Simulation summary

quartz (silicon dioxide) in P3221, No. 154, defect pair of fluorine at an interstitial site and hydrogen at an interstitial site, charge -1, spin 1/2, about C1 symmetry, nucleus: O with 2 Si at 1.61 Å, 2.31 Å from the atom with the most spin by HSE06 (remark: this charge is never the stable one) => net p-electron spin within the atom's projector augmented-wave sphere 0.019 electrons
monoclinic hafnia, sulfur-on-oxygen substitution, charge +3, spin 1/2, on the O site with 3 Hf at a mean 2.08 Å, about C1 symmetry, nucleus: O with 4 Hf at 2.10 to 2.26 Å, 2.89 Å from the atom with the most spin by HSE06 (remark: this charge is never the stable one) => net p-electron spin within the atom's projector augmented-wave sphere 0.010 electrons
corundum (aluminum oxide), defect pair of the oxygen self-interstitial and the oxygen self-interstitial, charge -1, spin 1/2, about C1 symmetry, nucleus: O with 1 O at 1.40 Å and 3 Al at 1.81 to 2.24 Å, part of the defect, 2.28 Å from the atom with the most spin by HSE06 (remark: this charge is never the stable one) => net p-electron spin within the atom's projector augmented-wave sphere 0.005 electrons
β-silicon nitride in P63/m, No. 176, defect pair of an oxygen-on-nitrogen substitution and the nitrogen vacancy, charge +1, spin 1/2, on the N site with 3 Si at a mean 1.73 Å and the N site with 3 Si at a mean 1.74 Å, about Cs symmetry, nucleus: N with 3 Si at 1.71 to 1.73 Å, 2.79 Å from the atom with the most spin by HSE06 (remark: this charge is never the stable one) => net p-electron spin within the atom's projector augmented-wave sphere 0.086 electrons